First-principles data

ordered ZnSe0.2Te0.8 [I-4]; PBEsol; average electron effective mass 0.08 m0